Computed values

r²SCAN gives an O atom (neighbours Ga at 1.89 Å (which has 5 O), Ga at 2.04 Å (6 O), Ga at 2.08 Å (5 O), In at 2.09 Å (5 O); 2.72 Å from the defect) at an O vacancy (charge +1; the missing O was bonded to 2 In and 2 Ga; nearest metals Ga at 2.1 Å, In at 2.2 Å, In at 2.2 Å, Ga at 2.6 Å and Ga at 3.1 Å) in a-InGaO (In:Ga = 1:5) (remark: not checked against measurements; a learned potential made the glass; this form is never the stable one in HSE06) a contact hyperfine parameter for O-17 of -55.6 MHz, a principal ¹⁷O hyperfine coupling constant of smallest magnitude of -44.5 MHz, an intermediate-magnitude principal value of the ¹⁷O hyperfine tensor of -45.0 MHz and a ¹⁷O hyperfine coupling A_zz (largest-magnitude principal value) of -77.3 MHz. HSE06 on r²SCAN geometries predicts that an O atom (neighbours Zn at 1.90 Å (which has 4 O), Zn at 1.92 Å (4 O), Zn at 2.01 Å (4 O), Zn at 2.08 Å (3 O); 3.35 Å from the defect) at an O vacancy (charge +1; the missing O was bonded to 1 Ga and 2 Zn; nearest metals Zn at 1.7 Å, Ga at 1.9 Å, Zn at 2.5 Å, Zn at 3.4 Å and Zn at 3.4 Å) in a-GaZnO (Ga:Zn = 1:2) (remark: not checked against measurements; a learned potential made the glass; this form is never the stable one in HSE06) has a contact hyperfine parameter for O-17 of -25.9 MHz, a principal ¹⁷O hyperfine coupling constant of smallest magnitude of -17.4 MHz, an intermediate-magnitude principal value of the ¹⁷O hyperfine tensor of -17.6 MHz and a ¹⁷O hyperfine coupling A_zz (largest-magnitude principal value) of -42.7 MHz. HSE06 on r²SCAN geometries predicts that an O atom (neighbours Ga at 1.90 Å (which has 5 O), Ga at 1.96 Å (5 O), Zn at 2.03 Å (4 O), Zn at 2.12 Å (5 O); 2.67 Å from the defect) at interstitial H (charge 0; as H on metal; nearest metals Zn at 1.6 Å, Ga at 2.5 Å, Zn at 2.8 Å, Ga at 3.0 Å and In at 3.2 Å) in amorphous InGaZnO_x (In/Ga/Zn molar ratio 1/3/2) (remark: a learned potential made the glass; the structure isn't a minimum in HSE06; this form is never the stable one in HSE06) has a contact hyperfine parameter for O-17 of -29.0 MHz, a principal ¹⁷O hyperfine coupling constant of smallest magnitude of -13.2 MHz, an intermediate-magnitude principal value of the ¹⁷O hyperfine tensor of -13.3 MHz and a ¹⁷O hyperfine coupling A_zz (largest-magnitude principal value) of -60.5 MHz. HSE06 on r²SCAN geometries predicts that an O atom (neighbours Ga at 1.88 Å (which has 4 O), In at 2.30 Å (6 O), In at 2.36 Å (6 O), In at 2.54 Å (6 O); H at 2.13 Å; 2.13 Å from the defect) at interstitial H (charge 0; as H on metal; nearest metals Ga at 1.9 Å, In at 2.4 Å, In at 2.5 Å, In at 2.6 Å and Ga at 2.9 Å) in amorphous InGaZnO_x (In/Ga/Zn molar ratio 3/2/1) (remark: a learned potential made the glass; this form is never the stable one in HSE06) has a contact hyperfine parameter for O-17 of -33.0 MHz, a principal ¹⁷O hyperfine coupling constant of smallest magnitude of -1.0 MHz, an intermediate-magnitude principal value of the ¹⁷O hyperfine tensor of -2.0 MHz and a ¹⁷O hyperfine coupling A_zz (largest-magnitude principal value) of -95.0 MHz. r²SCAN predicts that an O atom (neighbours Zn at 1.96 Å (which has 4 O), Zn at 1.98 Å (5 O), In at 2.08 Å (4 O), Zn at 2.13 Å (4 O); 3.28 Å from the defect) at an O vacancy (charge +1; the missing O was bonded to 2 In and 1 Ga; nearest metals In at 1.1 Å, In at 2.4 Å, Ga at 2.9 Å, Ga at 3.3 Å and Zn at 3.7 Å) in amorphous InGaZnO4 (cooled at 270 K/ps) (remark: not checked against measurements; a learned potential made the glass; the structure isn't a minimum in HSE06; this form is never the stable one in HSE06) has a contact hyperfine parameter for O-17 of -51.0 MHz, a principal ¹⁷O hyperfine coupling constant of smallest magnitude of -37.7 MHz, an intermediate-magnitude principal value of the ¹⁷O hyperfine tensor of -37.9 MHz and a ¹⁷O hyperfine coupling A_zz (largest-magnitude principal value) of -77.6 MHz. r²SCAN predicts that an O atom (neighbours Zn at 1.82 Å (which has 3 O), Zn at 1.96 Å (4 O), Zn at 1.99 Å (5 O); 2.85 Å from the defect) with the most spin in its sphere at an O vacancy (charge +1; the missing O was bonded to 1 In and 4 Zn; nearest metals Zn at 2.0 Å, Zn at 2.0 Å, Zn at 2.0 Å, In at 2.5 Å and Zn at 2.7 Å) in amorphous In-Zn oxide (In:Zn = 1:5) (remark: not checked against measurements; a learned potential made the glass; it may ionize in a larger cell; this form is never the stable one in HSE06) has a contact hyperfine parameter for O-17 of -43.6 MHz, a principal ¹⁷O hyperfine coupling constant of smallest magnitude of -27.0 MHz, an intermediate-magnitude principal value of the ¹⁷O hyperfine tensor of -27.2 MHz and a ¹⁷O hyperfine coupling A_zz (largest-magnitude principal value) of -76.6 MHz. LAK on r²SCAN geometries predicts that an O atom (neighbours Ga at 1.88 Å (which has 4 O), In at 2.22 Å (5 O), In at 2.23 Å (6 O), In at 2.37 Å (6 O); 3.46 Å from the defect) at an O vacancy (charge +1; the missing O was bonded to 2 In and 1 Ga; nearest metals In at 1.9 Å, In at 2.0 Å, Ga at 2.3 Å, Ga at 3.6 Å and Ga at 3.6 Å) in amorphous In-Ga oxide (In:Ga = 1:1) (remark: not checked against measurements; a learned potential made the glass; this form is never the stable one in HSE06) has a contact hyperfine parameter for O-17 of -45.3 MHz, a principal ¹⁷O hyperfine coupling constant of smallest magnitude of -37.3 MHz, an intermediate-magnitude principal value of the ¹⁷O hyperfine tensor of -37.7 MHz and a ¹⁷O hyperfine coupling A_zz (largest-magnitude principal value) of -60.9 MHz. LAK on r²SCAN geometries predicts that an O atom (neighbours In at 2.05 Å (which has 5 O), In at 2.11 Å (4 O), In at 2.13 Å (5 O); 3.69 Å from the defect) at an O vacancy holding one H (charge 0; as H on metal; the missing O was bonded to 3 In; nearest metals In at 1.9 Å, In at 2.1 Å, In at 2.5 Å, Zn at 2.6 Å and In at 3.6 Å) in amorphous In-Ga-Zn oxide (In:Ga:Zn = 3:1:1) (remark: not checked against measurements; a learned potential made the glass; this form is never the stable one in HSE06) has a contact hyperfine parameter for O-17 of -27.6 MHz, a principal ¹⁷O hyperfine coupling constant of smallest magnitude of -18.5 MHz, an intermediate-magnitude principal value of the ¹⁷O hyperfine tensor of -18.6 MHz and a ¹⁷O hyperfine coupling A_zz (largest-magnitude principal value) of -45.8 MHz. LAK on r²SCAN geometries predicts that an O atom (neighbours Ga at 1.89 Å (which has 4 O), Ga at 2.01 Å (5 O), In at 2.16 Å (5 O), In at 2.37 Å (3 O); 4.93 Å from the defect) at an O vacancy holding one H (charge 0; as H on metal; the missing O was bonded to 2 In and 1 Ga; nearest metals Ga at 1.6 Å, In at 2.2 Å, In at 2.7 Å, Ga at 3.1 Å and Ga at 3.4 Å) in a-InGaO (In:Ga = 1:2) (remark: not checked against measurements; a learned potential made the glass; this form is never the stable one in HSE06) has a contact hyperfine parameter for O-17 of -77.0 MHz, a principal ¹⁷O hyperfine coupling constant of smallest magnitude of -67.0 MHz, an intermediate-magnitude principal value of the ¹⁷O hyperfine tensor of -67.0 MHz and a ¹⁷O hyperfine coupling A_zz (largest-magnitude principal value) of -98.0 MHz. HSE06 on r²SCAN geometries gives an O atom (neighbours Ga at 1.79 Å (which has 3 O), Ga at 1.90 Å (5 O), Ga at 2.21 Å (5 O); 2.64 Å from the defect) at an O vacancy holding one H (charge 0; as H on metal; the missing O was bonded to 3 Ga; nearest metals Ga at 1.1 Å, Ga at 1.8 Å, Ga at 3.0 Å, Ga at 3.5 Å and Ga at 3.7 Å) in Ga₂O₃ with an amorphous structure (remark: not checked against measurements; a learned potential made the glass; this form is never the stable one in HSE06) a contact hyperfine parameter for O-17 of -32.1 MHz, a principal ¹⁷O hyperfine coupling constant of smallest magnitude of -14.6 MHz, an intermediate-magnitude principal value of the ¹⁷O hyperfine tensor of -15.3 MHz and a ¹⁷O hyperfine coupling A_zz (largest-magnitude principal value) of -66.3 MHz. LAK on r²SCAN geometries gives an O atom (neighbours Zn at 1.94 Å (which has 4 O), Ga at 1.96 Å (5 O), Ga at 2.06 Å (4 O), Zn at 2.16 Å (4 O); 3.0 Å from the defect) at an O vacancy holding two H (charge +1; as one H on metal and a hydroxyl; the missing O was bonded to 3 Ga; nearest metals Ga at 1.8 Å, Ga at 1.9 Å, Ga at 2.3 Å, Zn at 2.8 Å and Ga at 3.0 Å) in a-GaZnO (Ga:Zn = 5:1) (remark: not checked against measurements; a learned potential made the glass; this form is never the stable one in HSE06) a contact hyperfine parameter for O-17 of -86.0 MHz, a principal ¹⁷O hyperfine coupling constant of smallest magnitude of -73.0 MHz, an intermediate-magnitude principal value of the ¹⁷O hyperfine tensor of -74.0 MHz and a ¹⁷O hyperfine coupling A_zz (largest-magnitude principal value) of -112 MHz. r²SCAN predicts that an O atom (neighbours Zn at 1.90 Å (which has 3 O), Zn at 2.00 Å (4 O), In at 2.05 Å (4 O); 2.77 Å from the defect) at an O vacancy holding one H (charge 0; as H on metal; the missing O was bonded to 1 In and 3 Zn; nearest metals Zn at 1.9 Å, Zn at 2.0 Å, In at 2.2 Å, Zn at 2.2 Å and Zn at 3.1 Å) in amorphous InGaZnO_x (In/Ga/Zn molar ratio 5/1/6) (remark: not checked against measurements; a learned potential made the glass; it may ionize in a larger cell; this form is never the stable one in HSE06) has a contact hyperfine parameter for O-17 of -57.8 MHz, a principal ¹⁷O hyperfine coupling constant of smallest magnitude of -53.7 MHz, an intermediate-magnitude principal value of the ¹⁷O hyperfine tensor of -54.6 MHz and a ¹⁷O hyperfine coupling A_zz (largest-magnitude principal value) of -65.1 MHz.